Computed values

According to RPBE+D3, K4BePAs [R3m] has an effective mass of electrons of 0.30 mₑ.

According to TPSS, CuPF4 [R-3m] has an effective mass of electrons of 1.22 mₑ.

At the TPSS level, a two-dimensional (2D) nanosheet of WMo2S6 shows an effective mass of electrons of 0.40 mₑ.

At the DFT (LDA) level, CuZn2ScSe4 [I-42m] shows an effective mass of electrons of 0.61 mₑ.

According to DFT-PBE, Zn5STe4 [R3m] has an effective mass of electrons of 0.09 mₑ.

At the optB88-vdW level, a two-dimensional (2D) nanosheet of Sb2S3 (diantimony trisulfide) (biaxially strained in plane by -0.75%) shows an effective mass of electrons of 0.21 mₑ.

According to DFT-PBEsol, Sr2HfPbO6 [Pmm2] has an effective mass of electrons of 0.26 mₑ.

According to DFT-PBE, BaSrTi2O6 [Fm-3m] (+0.5% uniaxial strain along [110]) has an effective mass of electrons of 0.60 mₑ.

At the DFT-PBE level, ScGaN2 [R-3m] (on the lattice of ScAlN2) shows an effective mass of electrons of 0.48 mₑ.

At the LAK level, P2Se5 [Fdd2] shows an effective mass of electrons of 0.53 mₑ.

At the DFT (LDA) level, ScIn3O6 [R3] (+2% uniaxial strain along [11-20]) shows an effective mass of electrons of 0.27 mₑ.

According to rev-vdW-DF2, YIn3Al2N6 [Cm] has an effective mass of electrons of 0.16 mₑ.